We ran DFT-PBE on trigonal AlIr₂Si₂ (P-3m1) and found that its density of states within about 0.2 eV of the Fermi level is 0.206 states/eV per atom.

When hexagonal HgCdPF (P-6m2) is calculated with revTPSS, the density of states within about 0.2 eV of the Fermi level is 0.138 states/eV per atom.